Calculated properties

Pa2PI2 (P-3m1) by r2SCAN+rVV10 → states at the Fermi level 0.58 per eV per atom
LaPdGa3 (Cmcm) by r2SCAN meta-GGA → interband ε2 (3 eV) 15, interband ε2 (5 eV) 8.4
KCa(CO3)2 (C2/c) by r2SCAN meta-GGA → calculated band gap 0.00 eV
Sr3Cr2MoO9 (P-3m1) by r2SCAN+U → net magnetic moment 0.00 μB per atom
Ni2Ga3 (P-3m1) by r2SCAN meta-GGA → reflectance (450 nm) 49 %, reflectance (550 nm) 48 %, reflectance (633 nm) 48 %, reflectance (650 nm) 48 %
V5WRu4 (P4/mmm) by r2SCAN meta-GGA → formation energy -0.28 eV per atom
K3AgCu2Cl8 (C2/m) by r2SCAN+U+rVV10 → energy above hull 70 meV/atom, density 2.87 g/cm³
Sr2Au2Pb (Cmmm) by r2SCAN meta-GGA → field gradient Vzz (Sr) 1.17 ×10²¹ V/m², field gradient's asymmetry (Sr) 0.46, quadrupole coupling size (Sr) 8.61 MHz, highest NQR line (Sr) 1.41 MHz, field gradient Vzz (Pb) 21.3 ×10²¹ V/m², field gradient's asymmetry (Pb) 0.76